First-principles data

Hf1 N1 O2 Sc1 (space group #24), -1% equibiaxial strain in (001) by DFT-HSE06 -> theoretical band-gap energy 3.58 eV